BeCdHgS$_{3}$ (space group P3m1), (11$\bar{2}$0) facet, thickness t = 7.8 Å / DFT (LDA) / electron affinity χ: 4.56 eV
CoO$_{6}$PbRu (space group P312), (11$\bar{2}$0) facet, thickness t = 5.0 Å / DFT (PBEsol) / electron affinity χ: 5.47 eV
BaO$_{2}$Sr (space group P$\bar{6}$m2), (11$\bar{2}$0) facet, thickness t = 7.3 Å / DFT (PBEsol) / electron affinity χ: 0.93 eV
SnO2 (space group Pnma), (001) surface, 16.9 Å film / r2SCAN+D3(BJ) / electron affinity χ: 6.35 eV [measured: SnO2 (P42/mnm): electron affinity = 4.3 eV]
N$_{3}$TaZr (space group Pnma), (100) facet, thickness t = 11.4 Å / r2SCAN+rVV10+SOC / electron affinity χ: 5.16 eV
InAlS2 (space group Ima2), (010) surface, 9.0 Å film / DFT (LDA) / electron affinity χ: 3.16 eV
FrK$_{2}$NbO$_{4}$ (space group I$\bar{4}$2m), (100) facet, thickness t = 16.2 Å / DFT (PBEsol) (remark: doubtful: the cell isn't fully relaxed) / electron affinity χ: 2.35 eV
PtSSe$_{3}$Zr, 2D form / hybrid DFT (HSE06) (remark: doubtful) / electron affinity χ: 4.56 eV
AsIn$_{3}$P$_{2}$ (space group Cc), (010) facet, thickness t = 6.3 Å / MVS / electron affinity χ: 4.47 eV
N$_{2}$OZr$_{2}$ (space group I4/mmm), (100) facet, thickness t = 12.0 Å / DFT (r2SCAN) / electron affinity χ: 2.48 eV
BaGdO$_{3}$ (space group R$\bar{3}$c), (10$\bar{1}$0) facet, thickness t = 5.3 Å / DFT (r2SCAN) / electron affinity χ: 4.05 eV
AsBiCa$_{2}$Cd (space group Cmc2$_{1}$), (100) facet, thickness t = 4.5 Å / DFT (LDA) / electron affinity χ: 3.77 eV
CrLa$_{2}$O$_{6}$Zn (space group R$\bar{3}$), (11$\bar{2}$0) facet, thickness t = 5.5 Å / DFT (r2SCAN) / electron affinity χ: 3.37 eV
SiC (space group R3m), sheet, 1 layer / hybrid DFT (HSE06) / electron affinity χ: 2.16 eV [measured: SiC (4H, P63mc): electron affinity = 3.1 eV]
Sr2ZrTiO6 (space group I4/m), (100) surface, 11.2 Å film / DFT (PBEsol) / electron affinity χ: 3.20 eV
In$_{4}$SSe$_{3}$, 2D form / hybrid DFT (HSE06) (remark: doubtful) / electron affinity χ: 4.14 eV
cesium plutonyl chloride (Cs$_{2}$PuO$_{2}$Cl$_{4}$) (space group C2/m), (001) facet, thickness t = 11.8 Å / hybrid DFT (HSE06) / electron affinity χ: 4.73 eV
Ga$_{3}$InSe$_{4}$ (space group Cm), 2D form, 2 layers thick / DFT (LDA) (remark: doubtful) / electron affinity χ: 4.66 eV
SrSbS2I (space group P21/m), (110) surface, 8.4 Å film / HISS / electron affinity χ: 3.64 eV
MoN$_{3}$Y (space group Ama2), (010) facet, thickness t = 14.4 Å / r2SCAN+SOC / electron affinity χ: 3.38 eV
B$_{2}$Ba$_{2}$MgS$_{6}$ (space group C2/m), (100) facet, thickness t = 5.0 Å / DFT (r2SCAN) / electron affinity χ: 1.81 eV
cesium hexachloroselenate (Cs$_{2}$SeCl$_{6}$) (space group Fm$\bar{3}$m), (110) facet, thickness t = 3.6 Å / HSE12s / electron affinity χ: 3.28 eV
ScTeI, sheet / hybrid DFT (HSE06) / electron affinity χ: 4.06 eV
Mo$_{2}$N$_{3}$ (space group Cm), (010) facet, thickness t = 4.3 Å / HISS / electron affinity χ: 3.68 eV
CdNa$_{2}$Se$_{4}$Si (space group I$\bar{4}$2m), (001) facet, thickness t = 9.9 Å / vdW-DF3-opt2 / electron affinity χ: 5.68 eV
CClO$_{2}$Pb (space group C2/m), (110) facet, thickness t = 16.6 Å / TASK / electron affinity χ: 2.66 eV
MgS$_{2}$SeZn$_{2}$ (space group Imm2), (100) facet, thickness t = 9.7 Å / hybrid DFT (HSE06) / electron affinity χ: 3.18 eV
FrH$_{5}$Rb$_{4}$ (space group Immm), (100) facet, thickness t = 4.2 Å / HISS / electron affinity χ: 0.75 eV
InGa4N2As3 (space group R3m), (11-20) surface, 3.7 Å film / DFT (r2SCAN) / electron affinity χ: 3.59 eV
barium hexafluorotitanate (BaTiF$_{6}$), (11$\bar{2}$0) thin film, with a thickness of about 7 Å / hybrid DFT (HSE06) / electron affinity χ: 3.89 eV
PbSbO2I, (110) film, about 11 Å thick (on the ordered crystal's own axes) / DFT (LDA) / electron affinity χ: 3.84 eV
PbTe2 (space group Pa-3), (001) surface, 7.6 Å film / r2SCAN+rVV10 / electron affinity χ: 3.45 eV